{"formula": "WMoSe4", "case": "sheet", "xc": "DFT-PBE", "calculated band gap [eV]": 1.45}
{"formula": "PtNi₃Si₄", "sg": "Pm, monoclinic", "case": "[100], [010] shear strain component = +1.12%", "xc": "WC", "calculated band gap [eV]": 0.00}
{"formula": "AsCl₅", "sg": "P2₁/c, monoclinic", "xc": "optB88-vdW", "formation energy from the elements [eV/atom]": -0.57}
{"formula": "NaLiSiH₆", "sg": "F4̄3m, cubic", "case": "uniaxial strain ∥ [111]: +1%", "xc": "PBEsol+D3(BJ)", "lowest Γ-point phonon frequency excluding acoustic modes (imaginary reported as negative) [cm^-1]": -198.1}
{"formula": "HfVO₄", "sg": "I4̄m2, tetragonal", "xc": "DFT-PBEsol", "total magnetic moment per atom [μ_B/atom]": 0.17}
{"formula": "ordered Zr₀.₂₅Ti₀.₇₅O₂", "sg": "C2/m, monoclinic", "case": "pressure: 6 GPa", "xc": "DFT-PBE", "calculated lowest direct bandgap [eV]": 1.918}
{"formula": "Rb₂Ni₃GeF₁₂", "sg": "R3̄m, rhombohedral", "xc": "PBE+U", "formation energy from the elements [eV/atom]": -2.66}
{"formula": "OsIrGe", "sg": "P4/nmm", "xc": "DFT-PBEsol", "formation energy from the elements [eV/atom]": 0.27}
{"formula": "Ta₄Al₃C₆", "sg": "P6₃/mmc, hexagonal", "xc": "MACE-MPA-0 (machine-learned potential)", "compression modulus [GPa]": 270}
{"formula": "WReO₆", "sg": "P4/mmm, tetragonal", "case": "under biaxial strain of -3.6% in the (001) plane, other dimensions fixed", "xc": "DFT-PBE", "electronic density of states near the Fermi level (within about 0.2 eV) [states/eV per atom]": 0.160, "E_strain [meV per atom]": 83.77, "avg. in-plane stress (+ = tension) [GPa]": -29.71}
{"formula": "CdCu₂O₃", "sg": "Cm, monoclinic", "xc": "DFT-PBE", "formation energy from the elements [eV/atom]": -0.56}
{"formula": "LaScAl₂O₆", "sg": "Imm2, orthorhombic", "case": "ε_biax = +3% in the (010) plane", "xc": "DFT-PBEsol", "lattice constant a [Å]": 5.450, "b-axis lattice constant [Å]": 7.238, "cell parameter along the c axis [Å]": 5.372, "volumetric mass density [g/cm3]": 5.231, "mean NN distance [Å]": 1.973, "shortest Sc–neighbor distance in the first coordination shell [Å]": 2.157}